When the (10-10) surface of PbAl2ZrO6 [P-3m1] (9.0 Å film) is calculated with r2SCAN, the specific surface energy is 0.16 J m⁻². We ran r2SCAN on the (1 0 0) face of YFeCrSi₂ [No. 119] (film 5.8 angstroms in thickness) (remark: doubtful) and found that its specific surface energy is 2.01 J m⁻². When the (10-11) surface of SrAg2Te2 [P-3m1] (7.1 Å film) is calculated with HISS (remark: doubtful: it includes the strain energy of another functional's geometry), the specific surface energy is 0.21 J m⁻². When the (0 1 0) face of CaIr₂B₂ [No. 70] (film 6.9 angstroms in thickness) is calculated with r²SCAN+SOC, the specific surface energy is 2.00 J m⁻². We ran HSE12s on the (1 0 0) face of TlCuF₃ [No. 140] (film 8.9 angstroms in thickness) (remark: doubtful: it includes the strain energy of another functional's geometry) and found that its specific surface energy is 0.19 J m⁻². We ran vdW-DF-cx on the (100) surface of MgHf2Ni2 [P4/mbm] (7.2 Å film) (remark: doubtful: it includes the strain energy of another functional's geometry) and found that its specific surface energy is 2.19 J m⁻². When the (0 1 0) face of La₃ScO₆ [No. 38] (film 4.7 angstroms in thickness) is calculated with PBEsol (remark: doubtful: the cell's symmetry or starting geometry may have kept it from a lower structure), the specific surface energy is 1.96 J m⁻². We ran LDA on the (1 1 0) face of ZrTa₅Nb₄ [No. 123] (film 9.3 angstroms in thickness) (remark: doubtful: it includes the strain energy of another functional's geometry) and found that its specific surface energy is 2.51 J m⁻². When the (112̄0) face of HfZrC [No. 156] (film 8.2 angstroms in thickness) is calculated with HSE06 (remark: doubtful: it includes the strain energy of another functional's geometry), the specific surface energy is 2.46 J m⁻². When the (101) surface of DyCuOSe [P4/nmm] (3.5 Å film) is calculated with r2SCAN (remark: not the ground state; doubtful: the cell isn't fully relaxed), the specific surface energy is 0.63 J m⁻². When the (1 0 0) face of ScAlGe [No. 63] (film 3.9 angstroms in thickness) is calculated with r2SCAN, the specific surface energy is 1.34 J m⁻². When the (1 0 0) face of MgPtGa₃ [No. 107] (film 5.7 angstroms in thickness) is calculated with HSE06 (remark: doubtful: it includes the strain energy of another functional's geometry), the specific surface energy is 0.96 J m⁻². When the (1 0 0) face of Ag₈Sn₃ [No. 12] (film 13.6 angstroms in thickness) is calculated with HISS (remark: doubtful: it includes the strain energy of another functional's geometry), the specific surface energy is 0.79 J m⁻². We ran LDA on the (001) surface of TaRh2 [I41/amd] (6.0 Å film) (remark: doubtful: it includes the strain energy of another functional's geometry) and found that its specific surface energy is 3.09 J m⁻². We ran BLYP on the (1 1 0) face of CaRhN [No. 123] (film 5.0 angstroms in thickness) (remark: doubtful: it includes the strain energy of another functional's geometry) and found that its specific surface energy is 0.57 J m⁻². We ran PET-MAD-S 1.6 (machine-learned potential) on the (1 0 0) face of Cs₂HfCl₄Br₂ [No. 12] (film 12.7 angstroms in thickness) and found that its specific surface energy is 0.12 J m⁻².